Simulation summary

| crystal | space group | functional | result |
|---|---|---|---|
| Ti(HPO3)2 | P-3, no. 147 | r²SCAN+U+rVV10 shifted to the HSE06 gap | refractive index at long wavelengths 1.81; electronic permittivity 3.29; refractive index at 589 nm 1.86; birefringence at long wavelengths 0.086; birefringence at 589 nm 0.095; Abbe number 27 |
| Cs4Na2BiP | P-6m2, no. 187 | r²SCAN+rVV10 shifted to the HSE06 gap | refractive index at long wavelengths 2.72; electronic permittivity 7.40; refractive index at 589 nm 3.11; birefringence at long wavelengths 0.111; birefringence at 589 nm 0.221; onset of direct absorption at 1 per μm 1.13 eV |
| Mn4Si5O15 | P-1 | r²SCAN+U shifted to the HSE06 gap | refractive index at long wavelengths 1.77; electronic permittivity 3.12; refractive index at 589 nm 1.82; birefringence at long wavelengths 0.030; birefringence at 589 nm 0.040; onset of direct absorption at 1 per μm 2.65 eV |
| SrRuIrO6 | P312, no. 149 | r²SCAN shifted to the HSE06 gap | refractive index at long wavelengths 2.77; electronic permittivity 7.69; refractive index at 589 nm 3.97; birefringence at long wavelengths 0.726; birefringence at 589 nm 0.917; onset of direct absorption at 1 per μm 1.82 eV |